DFT results

PET-OMat-S (machine-learned potential) gives Sr4Al3In [No. 6] a Debye temperature (elastic) of 217.2 K.
PBEsol gives the (010) Ba2SbSnP surface [No. 11] (9.2 Å thick film) a surface formation energy of 0.43 J/m².
LDA predicts that Bi substituting for Sn in Ca6SnO8 [Fm-3m] (1 in 4) (remark: doubtful: it includes the strain energy of another functional's geometry) has a substitution energy of 2.87 eV.
rVV10 gives the point defect Mg_Sb (next to 6 Se) in ScSbSe2Te [No. 1] (1 in every 6 substituted) a substitution energy of -1.61 eV.
MACE-MPA-0 (machine-learned potential) gives Th2CuAgAs2O2 [No. 115] a cell volume per atom of 17.4 Å³ per atom.
PBEsol+DMFT predicts that Be substituting for Mg in geikielite (MgTiO3) [R-3] (1 in 8) has a maximum PM-phase persistent d-shell moment of 0.038 μ_B and a maximum short-time (τ = 0) d-shell moment of 1.179 μ_B.
TASK predicts that Cl substituting for Se (site 2 of 3) in HfZrSSe3 [P2/m] (1 in 12) (remark: doubtful) has a net μ_spin per cell of 0.333 μ_B and a maximum local spin moment of 0.068 μ_B.
r2SCAN+D3(BJ)-ATM predicts that the (001) surface of ScPdIn2 [Cmcm] (7.3 Å film) (remark: doubtful: it includes the strain energy of another functional's geometry) has a surface formation energy of 1.50 J/m².
r2SCAN predicts that Y4Ag4Se3STe4 [No. 8] has a formation enthalpy of -1.28 eV atom⁻¹.
HSE06 predicts that the (010) Au3O4 surface [No. 14] (13.6 Å thick film) has an average DOS within approximately ±0.2 eV of the Fermi level of 0.460 states/eV per atom.
HSE06 predicts that Pt substituting for W in scheelite SrWO4 [I41/a] (25% Pt) has a computed largest E_g near the Fermi energy of 1.900 eV, a computed occupied-unoccupied gap of 1.900 eV, a net μ_spin per cell of 2 μ_B and a maximum local spin moment of 0.514 μ_B.
r2SCAN predicts that the (110) surface of Mg4ZrZn5 [P4/mmm] (9.1 Å film) has a vacuum work function of 3.83 eV.
r2SCAN predicts that the point defect Y_Ti in antiferrodistortive strontium titanium trioxide (1 in every 8 substituted) has a unit-cell edge length a of 5.590 angstrom, a lattice constant c of 7.978 angstrom, an average nearest-neighbor distance at the 6-coordinate dopant site of 2.161 angstrom and an atomic volume change ΔΩ/Ω_0 of 4.064 %.
RPA@PBEsol gives Fe3CoB4 [No. 8] (remark: doubtful: it includes the strain energy of another functional's geometry) a formation enthalpy of -0.22 eV atom⁻¹.
PBEsol predicts that the neutral point defect Va_Ni in RuNiCu [No. 156] (27-atom cell, μ_i = μ_i(pure element)) has a ΔE_f of 1.92 eV.
MS0 gives In4Al2P3SbAs2 [R3] (remark: doubtful: it includes the strain energy of another functional's geometry) a formation enthalpy of -0.31 eV atom⁻¹.
PBEsol predicts that the (001) GaAl4N5 surface [No. 71] (7.2 Å thick film) has an E_vac − E_CBM of 3.95 eV.
BEEF-vdW gives FeTa2S6 [No. 8] a cell volume per atom of 19.9 Å³ per atom.
r2SCAN+rVV10 gives Ta substituting for Nb in ZrNbTe4 [P-3m1] (1 in 4) an average DOS within approximately ±0.4 eV of the Fermi level of 0.458 states/eV per atom.
PBEsol gives Pt8PdAl2 [No. 12] a bulk modulus B_0 of 246 GPa.
PBEsol+DMFT gives the neutral point defect H_i in PdNb2S6 [No. 12] (supercell of 27 atoms) a maximum PM-phase persistent d-shell moment of 0.062 μ_B and a maximum short-time (τ = 0) d-shell moment of 1.648 μ_B.
PBEsol+DMFT predicts that CrAl2 [No. 63] has a maximum PM-phase persistent d-shell moment of 1.795 μ_B and a maximum short-time (τ = 0) d-shell moment of 2.595 μ_B.
r2SCAN gives the (100) surface of ScCo4Sb2 [P42/mnm] (3.6 Å film) a mean NN distance of 2.389 angstrom, a film thickness (nucleus to nucleus) of 3.079 angstrom and a closest atom–atom distance of 2.207 angstrom.
HSE06 predicts that RbAuSeS2 [No. 15] has a computed E_gap of 2.63 eV.